First-principles data

| Crystal | Case | Functional | Remark | Result |
|---|---|---|---|---|
| bixbyite Y$_{2}$O$_{3}$ | nitrogen-fluorine pair ($\mathrm{N_{O}}$–$\mathrm{F_{O}}$), charge -1, spin 1/2, about C1 symmetry, nucleus: Y with 6 O at 2.28 to 2.34 Å, 3.84 Å from the atom with the most spin | r2SCAN on HSE06 geometries | this charge is never the stable one | spin-up minus spin-down electron count in the atom's Voronoi cell 0.118 electrons |
| bilayer of a-SiO$_{2}$ on top of a-InGaZnO$_{4}$ | O atom (bonded to 1 O at 1.46 Å, 1 Zn at 2.13 Å, 1 Ga at 2.25 Å and 1 In at 2.35 Å; bonded to the added O; 3.3 Å into the amorphous InGaZnO4 from the interface) at interstitial O (charge 0; 3.2 Å into the amorphous InGaZnO4 from the interface) in a stack | HSE06 ΔSCF | atoms' shifts narrowly missed their lab check; one small model of the interface; includes a wider rearrangement of the stack | O 1s core-level shift (CLS) referenced to the same atom in the defect-free cell 1.63 eV |